Simulation summary

1. InGaZnO4 (amorphous, quench rate = 3 K/ps), O atom (bonded to 3 Ga; 3.56 Å from the defect) at an O vacancy holding one H (charge -1; as H on metal; the missing O was bonded to 1 In, 1 Ga and 2 Zn; nearest metals Ga at 1.2 Å, Ga at 1.7 Å, Ga at 2.8 Å, Zn at 3.0 Å and In at 3.3 Å): HSE06 on r2SCAN geometries (remark: such values missed their lab check; a learned potential made the glass; it may ionize in a larger cell; metals trap two of the electrons, and in HSE06 such forms are almost never as stable as charge +1) C_Q (e²qQ/h) of ¹⁷O 3.86 MHz
2. a-In–Ga–Zn–O with cation ratio In:Ga:Zn = 5:1:6, O atom (of a hydroxyl; neighbours Zn at 2.08 Å (which has 4 O), Zn at 2.13 Å (5 O), Zn at 2.16 Å (5 O); H at 0.978 Å; 0.98 Å from the defect) at interstitial H (charge -1; as a hydroxyl; nearest metals Zn at 2.3 Å, Zn at 2.4 Å, Zn at 2.8 Å, Zn at 2.8 Å and In at 2.8 Å): HSE06 on r2SCAN geometries (remark: such values missed their lab check; a learned potential made the glass; it may ionize in a larger cell; metals trap two of the electrons, and in HSE06 such forms are almost never as stable as charge +1; includes a lasting rearrangement of the glass) C_Q (e²qQ/h) of ¹⁷O -5.37 MHz, electric field gradient asymmetry parameter 0.43
3. a-In–Ga–Zn–O with cation ratio In:Ga:Zn = 2:1:1, O atom (bonded to 3 In; 3.16 Å from the defect) at interstitial H (charge -1; as a hydroxyl; nearest metals In at 2.5 Å, In at 2.7 Å, Zn at 2.8 Å, Zn at 2.8 Å and In at 2.9 Å): r²SCAN (remark: such values missed their lab check; a learned potential made the glass; the structure isn't a minimum in HSE06; metals trap two of the electrons, and in HSE06 such forms are almost never as stable as charge +1; includes a lasting rearrangement of the glass) C_Q (e²qQ/h) of ¹⁷O 4.14 MHz, electric field gradient asymmetry parameter 0.59
4. a-In–Ga–Zn–O with cation ratio In:Ga:Zn = 3:1:2, O atom (bonded to 2 In, 1 Ga and 1 Zn at 1.82 to 2.62 Å), defect-free, quenched sample 6: r2SCAN with semicore states (remark: such values missed their lab check; a learned potential made the glass) C_Q (e²qQ/h) of ¹⁷O 4.30 MHz